Calculated properties

formula  case  theory  remark  solute energy at the most stable free-surface site on either side of the fracture, relative to substitutional solution in bulk Al (negative = segregates) [eV]
Cu at the Σ19 (331) symmetric tilt boundary about the [1-10] axis in fcc Al  one solute atom per 0.87 nm²  r2SCAN meta-GGA  not checked against measurements  -0.12